Zn3AuCa in I4mm by WC (remark: doubtful: it includes the strain energy of another functional's geometry) -> formation energy -0.33 eV per atom
Ga4PBi2Sb in P-42m by PET-OMat-S (machine-learned potential) -> formation energy -0.06 eV per atom
ScLa3H4I8 in Imm2 by DFT (LDA) (remark: doubtful: it includes the strain energy of another functional's geometry) -> formation energy -1.59 eV per atom
Ga2Te5 in C2/m by HSE06+D3(BJ) (remark: doubtful: it includes the strain energy of another functional's geometry) -> formation energy -0.25 eV per atom
ZnCa2SrO4 in Cmcm by DFT (PBEsol) -> formation energy -2.57 eV per atom
OsScGe in P-62m by DFT (PBEsol) -> formation energy -0.67 eV per atom
Ga4Ag2PdBa in R-3m by DFT (LDA) (remark: doubtful: it includes the strain energy of another functional's geometry) -> formation energy -0.32 eV per atom
AlRuTa8C6 in P-6m2 by hybrid DFT (HSE06) -> formation energy -0.69 eV per atom
Sr2SiF8 in C2/m by vdW-DF3-opt2 (remark: doubtful: it includes the strain energy of another functional's geometry) -> formation energy -3.72 eV per atom
SiTe in P-3m1, sheet, 1 layer by rVV10 -> formation energy 0.19 eV per atom
AlSiTe in R-3m, sheet, thickness 1 layer by rVV10 -> formation energy -0.19 eV per atom
ZnAuSr in Pnma by DFT (LDA) (remark: doubtful: it includes the strain energy of another functional's geometry) -> formation energy -0.51 eV per atom
AuYBaTe3 in Cmcm by DFT (PBEsol) -> formation energy -1.25 eV per atom
GaNiPdBa in R3m by MACE-MPA-0 (machine-learned potential) -> formation energy -0.48 eV per atom
Bi2Se2Te in R3m by PBEsol+D3 (remark: doubtful: it includes the strain energy of another functional's geometry) -> formation energy -0.31 eV per atom [expt.: Bi2Se2Te (R-3m): formation enthalpy -128 kJ/mol]
Ti3HfSe8 in P1 by SevenNet-l3i5+D3(BJ) (machine-learned potential) -> formation energy -1.01 eV per atom
Ir3MoTi4 in I4/mmm by r2SCAN+SOC (remark: doubtful: it includes the strain energy of another functional's geometry) -> formation energy -0.87 eV per atom
V5Ni in Cmmm by DFT (r2SCAN) -> formation energy -0.07 eV per atom
Al6NAsSb4 in C2 by DFT (PBEsol) -> formation energy -0.20 eV per atom
TlAgO2 in R-3m by DFT (r2SCAN) -> formation energy -0.55 eV per atom
PtLaAs in P-6m2 by hybrid DFT (HSE06) (remark: doubtful: it includes the strain energy of another functional's geometry) -> formation energy -1.55 eV per atom
PdRu6Nb5 in Immm by PET-OMat-S (machine-learned potential) -> formation energy -0.20 eV per atom
LiO2 in Pa-3 by rev-vdW-DF2 (remark: doubtful: it includes the strain energy of another functional's geometry) -> formation energy -1.01 eV per atom
Ta2PdTe6 in C2/m by PET-OMAD-S (machine-learned potential) (remark: doubtful: it includes the strain energy of another functional's geometry) -> formation energy -0.34 eV per atom